At the r2SCAN ΔSCF on r2SCAN+rVV10 geometries level, a surface Ta atom (bonded to 10 Ta, and to O of the adsorbate; 0.1 Å above the adsorbate-free surface's top heavy atom; one of 7 alike) beside reacted RuO4 (split into ORu (on Ta) and 3 × O (on Ta)) on clean Ta(110) (coverage 0.81 per nm²) (remark: its lab check passed, but had no case like this; other products may be lower) shows an E_B(Ta 4f7/2) (E_F = 0, calibrated to one experimental line) of 22.30 eV, a ΔBE(Ta 4f7/2) vs. the substrate peak of 0.73 eV, a Ta 4f7/2 initial-state shift vs. the substrate line of 0.76 eV and a screening component of the substrate-referenced tantalum 4f7/2 binding-energy shift of -0.03 eV.
At the PBEsol ΔSCF on r2SCAN+rVV10 geometries level, a surface Ta atom (bonded to 5 N, and to Si of the adsorbate; 0.6 Å below the adsorbate-free surface's top heavy atom) beside intact adsorbed Si2Cl6 on clean, distorted cubic TaN(100) surface (coverage 0.65 per nm²) (remark: its lab check passed, but had no case like this; the thin slab distorts; the surface is metastable, as it has a lower form; partly dissociated, with a bond stretched by over 18%; the slab is probably too thin, so it may be 0.4 eV off; its calibration, in a metal, may not carry over) shows an E_B(Ta 4f7/2) (E_F = 0, calibrated to one experimental line) of 23.59 eV.
At the PBEsol ΔSCF on r2SCAN+rVV10 geometries level, a Ta atom (bonded to 4 N and H, and to N of the surface) of intact adsorbed Ta(NtBu)(NEt2)3 on bare β-Si3N4 (0001) surface (coverage 0.67 per nm²) (remark: its lab check passed, but had no case like this; the surface is metastable, as it has a lower form; its calibration, in a metal, may not carry over; less sure for a transition metal in a compound) shows a Ta 4f7/2 binding energy (referenced to the vacuum level of the adsorbate-free surface, calibrated to one measured line) of 30.20 eV.
At the HSE06 ΔSCF on r2SCAN+rVV10 geometries level, a Ta atom (bonded to 5 I, and to O of the surface) of intact adsorbed TaI5 on α-cristobalite SiO2(101) with 4.9 single silanols per nm² (coverage 0.61 per nm²) (remark: its lab check passed, but had no case like this; its calibration, in a metal, may not carry over; less sure for a transition metal in a compound) shows a Ta 4f7/2 binding energy (referenced to the vacuum level of the adsorbate-free surface, calibrated to one measured line) of 32.04 eV.
At the PBEsol ΔSCF on r2SCAN+rVV10 geometries level, a surface Ta atom (bonded to 5 O, and to S of the adsorbate; 3.8 Å below the adsorbate-free surface's top heavy atom) beside intact adsorbed EtSH on amorphous Ta2O5 with 4.7 OH per nm² (coverage 0.79 per nm²) (remark: its lab check passed, but had no case like this; one small patch, and a learned potential made the glass; the surface is metastable, as it has a lower form; its calibration, in a metal, may not carry over; less sure for a transition metal in a compound) shows a Ta 4f7/2 binding energy (referenced to the vacuum level of the adsorbate-free surface, calibrated to one measured line) of 30.16 eV.
According to PBEsol ΔSCF on r2SCAN+rVV10 geometries, a Ta atom (bonded to 5 O, and to O of the surface) of intact adsorbed Ta(OEt)5 on (0001)-oriented α-Al2O3 with its surface hydroxylated to 15.3 bridging OH per nm² (coverage 0.73 per nm²) (remark: its lab check passed, but had no case like this; its calibration, in a metal, may not carry over; less sure for a transition metal in a compound) has a Ta 4f7/2 binding energy (referenced to the vacuum level of the adsorbate-free surface, calibrated to one measured line) of 30.00 eV.
At the RPBE ΔSCF on r2SCAN+rVV10 geometries level, a Ta atom (bonded to 5 Cl, and to 4 Al of the surface) of intact adsorbed TaCl5 on clean Al(111) (coverage 0.91 per nm²) (remark: its lab check passed, but had no case like this; its calibration, in a metal, may not carry over; less sure for a transition metal in a compound) shows an E_B(Ta 4f7/2) (E_F = 0, calibrated to one experimental line) of 23.79 eV.
According to r2SCAN ΔSCF on r2SCAN+rVV10 geometries, a Ta atom (in Cl4Ta; bonded to 4 Cl, and to O and F of the surface) of reacted TaCl5 (split into Cl4Ta (on F, O and Zn) and Cl (on Zn)) on fluorinated w-ZnO(10-10), 11.9 F nm⁻² (coverage 0.75 per nm²) (remark: its lab check passed, but had no case like this; the surface is metastable, as it has a lower form; its calibration, in a metal, may not carry over; other products may be lower; less sure, as electrons probably drifted into a level that the hole pulls down; functionals disagree widely; less sure for a transition metal in a compound) has a Ta 4f7/2 binding energy (referenced to the vacuum level of the adsorbate-free surface, calibrated to one measured line) of 33.83 eV.